{"compound": "Cu3FeSe2S2", "space_group": "Cmm2, orthorhombic", "system": "SL with (m, n) = (1, 1)", "method": "SevenNet-l3i5 (machine-learned potential)", "ΔH_f [eV per atom]": -0.3}